{"formula": "HfSSe", "sg": "P3m1", "case": "(0001) in-plane biaxial strain of -1.2%", "xc": "rev-vdW-DF2", "min. optical phonon freq. at Γ (imag. as negative) [1/cm]": 106.8}
{"formula": "Cr2In", "sg": "I4/mmm", "xc": "r2SCAN", "min. optical phonon freq. at Γ (imag. as negative) [1/cm]": 163.5}
{"formula": "Ge5STe4", "sg": "I4/mmm", "xc": "PET-OMAD-S (machine-learned potential)", "min. optical phonon freq. at Γ (imag. as negative) [1/cm]": -144.2}
{"formula": "SnGeSTe", "sg": "R3m", "xc": "PBEsol", "min. optical phonon freq. at Γ (imag. as negative) [1/cm]": 71.34}
{"formula": "Cu2ScGaO4", "sg": "P-3m1", "xc": "SevenNet-0+D3(BJ) (machine-learned potential)", "min. optical phonon freq. at Γ (imag. as negative) [1/cm]": 36.24}
{"formula": "NaNO2", "sg": "Imm2", "case": "uniaxial strain ∥ [001]: -1.6%", "xc": "BLYP+D3(BJ)", "min. optical phonon freq. at Γ (imag. as negative) [1/cm]": 160.3}
{"formula": "Hg2ZnSe3", "sg": "I-4m2", "xc": "Stillinger-Weber (force field)", "min. optical phonon freq. at Γ (imag. as negative) [1/cm]": 52.80}
{"formula": "TiSn3S8", "sg": "R-3m", "case": "cell parameters taken from ZrSn3S8", "xc": "PET-OMat-S (machine-learned potential)", "min. optical phonon freq. at Γ (imag. as negative) [1/cm]": 20.46}